At the MACE-MPA-0 (machine-learned potential) level, BGa$_{4}$P$_{4}$Sb [R3m, no. 160] shows a ΔH$_{f}$ of -0.13 eV per atom.
According to PET-OMat-S (machine-learned potential), Al$_{5}$Co$_{4}$Ni [P4/mmm, no. 123] has a ΔH$_{f}$ of -0.61 eV per atom.
According to r²SCAN+D3(BJ), C$_{17}$H$_{10}$N$_{5}$O$_{8}$Te$_{4}$ [P$\bar{1}$, no. 2] (remark: doubtful: the cell isn't fully relaxed) has a ΔH$_{f}$ of -0.06 eV per atom.
At the RPA@r²SCAN level, CsRhS$_{2}$ [R3m, no. 160] shows a ΔH$_{f}$ of -0.92 eV per atom.